Within r²SCAN+rVV10, MgIn5Se8 (F-43m, #216) is found to have a reflectivity at 450 nm of 28 %, a reflectivity at 550 nm of 23 %, a reflectivity at 633 nm of 20 % and a reflectivity at 650 nm of 19 %.